Simulation summary

Ba2 O6 Sn1 Zr1 in #225, same cell size and shape as Ba₂TiSnO₆ | GGA-PBEsol | average nearest-neighbour interatomic distance 2.189 Å | average nearest-neighbor distance at the 6-coordinate Zr site 2.033 Å
Na4 O5 Te1 in #2, -3.6% equibiaxial strain in (100), other strain components zero | GGA-PBE | average nearest-neighbour interatomic distance 2.090 Å | minimum distance from Na to its nearest neighbors 2.259 Å | longest Na–X distance (X = first-shell neighbor) 2.664 Å
La2MnSb4 in P-4m2, +3.6% shear strain between [100] and [001] | GGA-PBEsol | average nearest-neighbour interatomic distance 2.901 Å | minimum distance from Sb to its nearest neighbors 2.563 Å | longest Sb–X distance (X = first-shell neighbor) 3.407 Å
Ba1 O6 Sr1 Ti2 in #225, -4.5% strain along [111], no Poisson relaxation | GGA-PBEsol | average nearest-neighbour interatomic distance 2.095 Å | minimum distance from Sr to its nearest neighbors 2.705 Å | longest Sr–X distance (X = first-shell neighbor) 2.788 Å
Cd1 O6 Ti2 Zn1 in #146, +1% equibiaxial strain in (0001), other strain components zero | GGA-PBEsol | average nearest-neighbour interatomic distance 1.937 Å | minimum distance from Zn to its nearest neighbors 2.048 Å | longest Zn–X distance (X = first-shell neighbor) 2.269 Å
ZrNb5 in P2/m, +1.5% uniaxial strain along [010], other dimensions held | GGA-PBE | average nearest-neighbour interatomic distance 2.846 Å | minimum distance from Zr to its nearest neighbors 2.936 Å | longest Zr–X distance (X = first-shell neighbor) 3.421 Å
F1 I1 Ni1, free-standing 2D crystal | GGA-PBEsol | average nearest-neighbour interatomic distance 2.320 Å | thickness d from the bottommost to the topmost atom 2.393 Å | a 3.525 Å | average nearest-neighbor distance at the 3-coordinate F site 2.192 Å
ScGe2SbS5, sheet, -1% uniaxial strain along a shortest lattice vector | GGA-PBE | average nearest-neighbour interatomic distance 2.558 Å | thickness d from the bottommost to the topmost atom 12.49 Å | minimum distance from Ge to its nearest neighbors 2.533 Å | longest Ge–X distance (X = first-shell neighbor) 2.915 Å | resulting in-plane strain in the transverse direction 1.605 %